Simulation summary

the first transition state in the aqueous cleavage of the Ge-O bond of Ge(OH)3-OH by F⁻, 3 further explicit waters, etchant at 1 mol/L, associative path; at this point: Ge-F forms / B3LYP-D4/C-PCM / interatomic distance r(Ge-O) for the bond to the departing group 1.794 Å / imaginary frequency (absolute value) 92 1/cm / incipient Ge–F bond length 2.533 Å / ∠(incoming group···central atom–leaving group) 174 degrees